Computed values

MnAl₂Te₄ (I-42m) by the RPA on the spins' coupling (on r2SCAN+U's orbitals) (remark: too small to rank the orders) → RPA energy difference ΔE = E(AFM) − E(FM) -2 meV per magnetic atom
alpha-manganese orthosilicate by the RPA on the spins' coupling (on r2SCAN+U's orbitals) → RPA energy difference ΔE = E(AFM) − E(FM) -20 meV per magnetic atom
Cr₃SeI₄Cl₃ (P3m1) by the RPA on the spins' coupling (on r2SCAN+U's orbitals) (remark: too small to rank the orders) → RPA energy difference ΔE = E(AFM) − E(FM) 0.0 meV per magnetic atom
Ni₂V₄O₉ (Cc) by the RPA on the spins' coupling (on r2SCAN+U's orbitals) → RPA energy difference ΔE = E(AFM) − E(FM) -41 meV per magnetic atom
vanadium monoxide (VO) (Pmmn) by the RPA on the spins' coupling (on r2SCAN+U's orbitals) → RPA energy difference ΔE = E(AFM) − E(FM) -376 meV per magnetic atom
SrCaFe₄O₇ (Cc) by the RPA on the spins' coupling (on r2SCAN+U's orbitals) → RPA energy difference ΔE = E(AFM) − E(FM) -121 meV per magnetic atom
MnAs₂O₄ (P4₂/mbc) by the RPA on the spins' coupling (on r2SCAN+U's orbitals) → RPA energy difference ΔE = E(AFM) − E(FM) -50 meV per magnetic atom
BaSm2NiO5 (Immm) by the RPA on the spins' coupling (on r2SCAN+U's orbitals) → RPA energy difference ΔE = E(AFM) − E(FM) -54 meV per magnetic atom, superexchange interaction via one bridging anion in the random-phase approximation -26.9 meV
CaMn2SnO6 (R3) by the RPA on the spins' coupling (on r2SCAN+U's orbitals) → RPA energy difference ΔE = E(AFM) − E(FM) 6 meV per magnetic atom
RbFeSi2O6 (C2/c) by the RPA on the spins' coupling (on r2SCAN+U's orbitals) → RPA energy difference ΔE = E(AFM) − E(FM) -18 meV per magnetic atom
Bi₄MnFe₃O₁₂ (P1) by the RPA on the spins' coupling (on r2SCAN+U's orbitals) → RPA energy difference ΔE = E(AFM) − E(FM) -140 meV per magnetic atom
KCr3(SO4)2(OH)6 (R-3m) by the RPA on the spins' coupling (on r2SCAN+U's orbitals) (remark: too small to rank the orders) → RPA energy difference ΔE = E(AFM) − E(FM) -5 meV per magnetic atom
Li5Fe7O12 (C2), u: 2.5 by the RPA on the spins' coupling (on r2SCAN+U's orbitals) → RPA energy difference ΔE = E(AFM) − E(FM) -22 meV per magnetic atom
chromium uranate (CrUO₄) (Pbcn) by the RPA on the spins' coupling (on r2SCAN+U's orbitals) (remark: too small to rank the orders) → RPA energy difference ΔE = E(AFM) − E(FM) 2 meV per magnetic atom
HfV2O6 (Pbcn) by the RPA on the spins' coupling (on r2SCAN+U's orbitals) (remark: too small to rank the orders) → RPA energy difference ΔE = E(AFM) − E(FM) 0.0 meV per magnetic atom
La2Co2O3S2 (I4/mmm) by the RPA on the spins' coupling (on r2SCAN+U's orbitals) → RPA energy difference ΔE = E(AFM) − E(FM) -49 meV per magnetic atom